* single cobalt adatom on Cu(100) whose surface layer is a quarter Sn: r²SCAN+rVV10 (remark: the adatom is metastable, as it's lower once it enters or rearranges the surface; the added element's arrangement is assumed) shortest distance to an Cu atom at the most stable adsorption site 2.38 Å, adatom z coordinate at its ground-state site, with the clean surface's topmost atom at z = 0 1.17 Å, Bader charge in the ground-state adsorption site 0.16 e, absolute value of the Hirshfeld-projected spin moment on the adatom, most stable site 2.05 μ_B